DFT results

2H-phase MoS₂ (P63/mmc) with 6.25% substitution of Se for S (dopant density 2.3×10²¹ cm⁻³), layered bulk, q = 0 dopants in a periodic supercell, cell fixed at the host r2SCAN+rVV10 lattice, dopant site 3m; r2SCAN+rVV10 (remark: not checked against measurements); ⟨dNN⟩ around Se 2.520 Å; Se offset from the regular lattice position 0.14 Å; average distance from the original host atom to its nearest neighbors before substitution 2.405 Å
heavily doped GaSb (F-43m) with 1.56% substitution of Sb by Se ([Se] = 2.7×10²⁰ cm⁻³), neutral dopant in a periodic supercell, lattice parameters fixed at undoped r2SCAN+rVV10 values, -43m site symmetry; DFT (r2SCAN) (remark: not checked against measurements); ⟨dNN⟩ around Se 2.613 Å; Se offset from the regular lattice position 0.00 Å; average distance from the original host atom to its nearest neighbors before substitution 2.643 Å